{"formula": "HfZr12Zn3", "sg": "#123", "xc": "r2SCAN", "formation energy per atom [eV/atom]": -0.07}
{"formula": "YSc2InO", "sg": "#123", "xc": "r2SCAN", "C11 [GPa]": 158, "C12 [GPa]": 87.1, "C13 [GPa]": 51.4, "C33 [GPa]": 182, "C44 [GPa]": 55.1, "C66 [GPa]": 75.6}
{"formula": "NaY(NH2)4", "sg": "#9", "xc": "r2SCAN", "E_above_hull [meV atom⁻¹]": 0.0, "E_coh [eV/atom]": 3.69, "ρ [g/cm³]": 2.17}
{"formula": "Au2CuAl", "sg": "#12", "xc": "r2SCAN", "ε_2 at 3 eV excluding the intraband (Drude) term": 11, "ε_2 at 5 eV excluding the intraband (Drude) term": 5.1}
{"formula": "MgPdCuIn", "sg": "#216", "xc": "r2SCAN", "λ at the reflectance dip [nm]": 550, "R_min at the reflectivity dip [%]": 23}
{"formula": "BaSnAs2", "sg": "#122", "xc": "HSE06", "calculated bandgap energy [eV]": 0.89}
{"formula": "K3MnBrF6", "sg": "#127", "xc": "r2SCAN+U", "net spin moment [μB per atom]": 0.27}
{"formula": "Y5Te5S2", "sg": "#12", "xc": "r2SCAN+rVV10", "C46 [GPa]": -4.3}
{"formula": "Mg5PdAl", "sg": "#123", "xc": "r2SCAN", "volume-normalised absorption cross-section of a small spherical particle in water over 400–700 nm [μm²/μm³]": 10, "volume-normalised absorption cross-section of a small spherical particle in water over 700–1350 nm [μm²/μm³]": 3.5}
{"formula": "Ba3Er4O9", "sg": "#155", "xc": "r2SCAN", "remark": "4f levels left out", "band gap pressure coefficient [meV/GPa]": 26.9, "calculated derivative of the band gap with respect to ln V [eV]": -3.14, "calculated V(∂E_g^dir/∂V) [eV]": -3.14, "bulk modulus B [GPa]": 117}
{"formula": "KTl2NiBr6", "sg": "P21/c", "xc": "r2SCAN+U+rVV10", "density of states at the Fermi level [per eV per atom]": 0.52}
{"formula": "TmAgTe2", "sg": "P-3m1", "xc": "r2SCAN+rVV10", "compression modulus [GPa]": 57}
{"formula": "Sr8Bi4OF2", "sg": "#139", "xc": "r2SCAN+rVV10", "occupation n_6s per Bi atom": 1.8, "occupied Bi 6s band centre relative to the VBM [eV]": -9.79, "occupation n_6p per Bi atom": 5.0, "occupied Bi 6p band centre relative to the VBM [eV]": -1.21, "occupation n_2p per O atom": 5.4, "occupied O 2p band centre relative to the VBM [eV]": -3.23}
{"formula": "AgIr3O9", "sg": "#11", "case": "Ir-193 Moessbauer spectrometry", "xc": "r2SCAN", "average Mössbauer isomer shift (IS) referenced to iridium metal [mm/s]": 0.13}
{"formula": "Na4AgTeO6", "sg": "#15", "xc": "r2SCAN", "mean Ag spin magnetic moment including the spin polarization it induces [μB]": 1}
{"formula": "Ag2GeF7", "sg": "#15", "xc": "r2SCAN", "closest Ge–F contact distance [angstrom]": 1.79, "closest Ag–F contact distance [angstrom]": 2.07}